Calculated properties

A vacancy on the tin sublattice (VSn) in cassiterite (tin dioxide) (charge -2, spin 1, about Ci symmetry, nucleus: Sn with 6 O at 2.06 to 2.08 Å, 3.57 Å from the atom with the most spin, mean of 2 alike) was studied in r2SCAN on HSE06 geometries (remark: this charge is never the stable one; the isotropic part lacks core polarization), where its isotropic component of the tin-119 hyperfine tensor equals 17.6 MHz and its anisotropic part (A∥ − a)/2 of the ¹¹⁹Sn hyperfine interaction equals -0.50 MHz.